alpha-quartz BeF2, (0001)-oriented surface, 8.7 Å thick film | r²SCAN+rVV10 | ionization potential (IP): 10.16 eV